Simulation summary

Hf3ZrCN2 (R3m, #160) / PBEsol / lattice constant a 3.206 Å / lattice constant c 31.61 Å / density 11.81 g/cm³
Sc4PdPt2Ga (R-3m) / PBEsol / lowest optical phonon at the zone centre (negative if imaginary) 33.56 cm⁻¹
β-Ga2Se3 (Cc), +2% uniaxial strain along [001], other dimensions held / r2SCAN / hole mass (harmonic mean over directions) 0.429 m_e / energy relative to the unstrained cell 2.448 meV/atom / uniaxial stress, positive in tension 1.656 GPa
Ta-Cu-Al compound TaCu3Al2 (P63/mmc, #194) / PBEsol / volume 13 Å³ per atom